Computed values

According to DFT (r2SCAN), Cs3NaBe2H8 (P-3m1) has an electron density of states mass of 1.2 m_e, an effective density of conduction states at 300 K of 3.3e+19 per cm³, a distance to the next conduction band of 0.53 eV, a hole mass of 2.0 m_e, a hole density of states mass of 3.1 m_e and an effective density of valence states at 300 K of 1.4e+20 per cm³. According to r²SCAN + SOC, C16H11AgN4O3 (P-1) has a valence spin splitting of 0.00 meV, a valence spin splitting coefficient α of 0.00 eV Å, a conduction spin splitting of 0.00 meV and a conduction spin splitting coefficient α of 0.00 eV Å.